formula & symmetry & case & theory & remark & overall reaction energy per atom removed [eV] \\
\hline
bulk crystalline NiCl$_{2}$ & R-3m & etch reaction NiCl2(s) + 2 NMe3(g) → NiCl2(NMe3)2(g) & HSE06-D3(BJ)//r²SCAN+rVV10 & only r2SCAN+rVV10 has a lab check's verdict & 0.00 \\
LaCl$_{3}$(10$\bar{1}$0) facet & - & reaction La* + 3 Cl* + CH4(g) → La vacancy + LaCl2(CH3)(g) + HCl(g) at a top La atom (originally bonded to 8 Cl), 1.96 nm² surface cell & r²SCAN+rVV10 & this method missed its lab check on which materials etch & 7.69 \\
bulk crystalline InF$_{3}$ & R-3c & etch reaction InF3(s) + 2 HBr(g) → InFBr2(g) + 2 HF(g) & rev-vdW-DF2//r²SCAN+rVV10 & only r2SCAN+rVV10 has a lab check's verdict & 1.29 \\
surface-fluorinated bixbyite In$_{2}$O$_{3}$(111) (F coverage: 3.4 atoms/nm²) & - & reaction In* + 3 F* + 2 CH4(g) → In vacancy + InF(CH3)2(g) + 2 HF(g) at a top In atom (originally bonded to 3 O and 3 F), 1.78 nm² surface cell & rev-vdW-DF2//r²SCAN+rVV10 & r2SCAN+rVV10 missed its lab check on which materials etch & 6.75 \\
bulk crystalline ZrF$_{4}$ & C2/c & etch reaction ZrF4(s) + Hhfac(g) → ZrF3(hfac)(g) + HF(g) & ωB97M-V//r²SCAN+rVV10 & only r2SCAN+rVV10 has a lab check's verdict & 2.50 \\
LaF3(0001) & - & reaction La* + 3 F* + 2 HCl(g) → La vacancy + LaFCl2(g) + 2 HF(g) at a top La atom (originally bonded to 9 F), 1.33 nm² cell & HSE06-D3(BJ)//r²SCAN+rVV10 & r2SCAN+rVV10 missed its lab check on which materials etch & 5.80 \\
β-ZrF4(100) with one added ZrF4 unit & - & reaction Zr* + 4 F* + 2 Hacac(g) → ZrF2(acac)2(g) + 2 HF(g) at the added Zr atom (originally bonded to 6 F), 1.54 nm² cell & rev-vdW-DF2//r²SCAN+rVV10 & r2SCAN+rVV10 missed its lab check on which materials etch & 1.10 \\
fluorinated alpha-Al$_{2}$O$_{3}$(0001), 15.3 F/nm² & - & reaction Al* + 3 F* + CH3COOH(g) → Al vacancy + AlF2(CH3COO)(g) + HF(g) at a top Al atom (originally bonded to 3 O and 3 F), 1.37 nm² surface cell & ωB97M-V//r²SCAN+rVV10 & r2SCAN+rVV10 missed its lab check on which materials etch & 4.19 \\
amorphous-phase AlOF & - & reaction Al* + 3 F* + 2 HNMe2(g) → Al vacancy + AlF(NMe2)2(g) + 2 HF(g) at a top Al atom (originally bonded to 4 F and 2 O), rebuilt surface, 1.39 nm² simulation cell & ωB97M-V//r²SCAN+rVV10 & r2SCAN+rVV10 missed its lab check on which materials etch; one site of one small amorphous model & 7.35 \\
amorphous HfO2 with 6.7 F per nm² & - & reaction Hf* + 4 F* + CH4(g) → Hf vacancy + HfF3(CH3)(g) + HF(g) at a top Hf atom (originally bonded to 5 F and 1 O), 1.19 nm² cell & rev-vdW-DF2//r²SCAN+rVV10 & r2SCAN+rVV10 missed its lab check on which materials etch; one patch of a glass that a learned potential made; the surface is metastable, as it has a lower form & 5.61 \\
bulk crystalline ZnF$_{2}$ & P42/mnm & etch reaction ZnF2(s) + CH4(g) → ZnF(CH3)(g) + HF(g) & HSE06-D3(BJ)//r²SCAN+rVV10 & only r2SCAN+rVV10 has a lab check's verdict & 3.13 \\
bulk GaF3 & R-3c & etch reaction GaF3(s) + 3 Hhfac(g) → Ga(hfac)3(g) + 3 HF(g) & RPBE//r²SCAN+rVV10 & only r2SCAN+rVV10 has a lab check's verdict & 0.77 \\
fluorinated m-ZrO$_{2}$($\bar{1}$11) with 18.0 F/nm² & - & reaction Zr* + 4 F* + 4 C2H6(g) → Zr vacancy + Zr(C2H5)4(g) + 4 HF(g) at a top Zr atom (originally bonded to already come out onto the surface, 6.4 Å from its site, and has 6 F), rebuilt surface, 1.33 nm² simulation cell & rev-vdW-DF2//r²SCAN+rVV10 & r2SCAN+rVV10 missed its lab check on which materials etch; the surface has many rebuilt forms, and lower ones may exist; the surface is metastable, as it has a lower form & 12.10 \\
SnF4(001) & - & reaction Sn* + 4 F* + 3 Al(CH3)3(g) → Sn vacancy + SnF(CH3)3(g) + 3 AlF(CH3)2(g) at a top Sn atom (originally bonded to 6 F), 1.65 nm² cell & r²SCAN+rVV10 & this method missed its lab check on which materials etch & 0.20 \\
amorphous-phase HfOF$_{2}$ & - & reaction Hf* + 4 F* + 3 Hhfac(g) → Hf vacancy + HfF(hfac)3(g) + 3 HF(g) at a top Hf atom (originally bonded to 6 F), 1.39 nm² surface cell & r²SCAN+rVV10 & this method missed its lab check on which materials etch; one site of one small amorphous model & 2.35 \\
fluorinated wurtzite ZnO (10$\bar{1}$0) surface with an F coverage of 11.9 nm⁻² & - & reaction Zn* + 2 F* + 2 N2H4(g) → Zn vacancy + ZnF2(N2H4)2(g) at a top Zn atom (originally bonded to 4 F and 1 O), 1.34 nm² surface cell & RPBE//r²SCAN+rVV10 & not checked against measurements; the surface is metastable, as it has a lower form & 0.10 \\